First-principles data

## hexagonal YInO$_3$ (P6$_3$cm), substitutional Ni on the In site, 1/6 substitution
PBEsol results
net spin magnetization integrated over the cell: 1 μB
largest on-site spin moment: 0.761 μB

## La$_4$BBrCl$_4$ (C2/m), (100) slab, thickness t = 8.6 Å
PET-MAD-S 1.6 (machine-learned potential) results
surface energy σ: 0.14 J m-2

## La$_4$Ga$_2$Al (R$\bar{3}$m), substitutional Cu on the Ga site, 1/8 substitution
r2SCAN results
length of lattice vector a: 5.268 angstrom
cell parameter along the c axis: 25.59 angstrom
mean distance between the dopant and its 11 nearest neighbours: 3.277 angstrom
volume change per atom: -1.127 %

## ErNiC$_2$ (Amm2), (010) slab, thickness t = 4.5 Å
PBEsol results
spin polarization ratio near the Fermi energy: -77.36 %
largest on-site spin moment: 2.462 μB

## cubic NbC, substitutional Y on the Nb site, 1/27 substitution
HSE06 results
DOS within ~0.4 eV of E$_F$: 0.287 states/eV per atom

## RbKAuSb (Amm2), Te substituting for Sb (10-fold site), 1 in 8
HSE06 results
substitution energy: 0.04 eV

## BaTaRhO$_6$ (P312), (11$\bar{2}$0) slab, thickness t = 5.3 Å
r2SCAN results
net magnetization: 0.00 μB/atom

## Sc$_2$AgSi$_2$ (P4/mbm), substitutional Er on the Sc site, 1/12 substitution
PBEsol results
DOS within ~0.4 eV of E$_F$: 0.654 states/eV per atom
spin polarization ratio near the Fermi energy: -24.23 %
net spin magnetization integrated over the cell: 2.629 μB
largest on-site spin moment: 2.602 μB

## ZnAlPS (R3m), (11$\bar{2}$0) slab, thickness t = 17.2 Å
mTASK results
electron affinity χ: 2.97 eV

## MgPd$_5$Ag$_4$ (P4/mmm)
r2SCAN results
length of lattice vector a: 3.159 angstrom
cell parameter along the c axis: 16.02 angstrom
density ρ: 10.26 g/cm3
average nearest-neighbor distance ⟨d$_{NN}$⟩: 2.732 angstrom
min. internuclear distance: 2.690 angstrom

## ordered Hg$_{0.25}$Zn$_{0.75}$S (R3m), neutral Zn-on-Hg antisite (site 1 of 2), calculated in a cell of 48 atoms
B3LYP results
calculated width of the largest electronic gap close to E$_F$: 1.963 eV
calculated highest occupied to lowest unoccupied eigenvalue gap: 1.963 eV

## CdBeHg$_2$Te$_4$ (I$\bar{4}$2m)
WC results
remark: doubtful: it includes the strain energy of another functional's geometry
E$_{mix}$ (ref. CdHg$_3$Te$_4$ and CdBe$_3$Te$_4$, both I$\bar{4}$2m): 5.643 meV/atom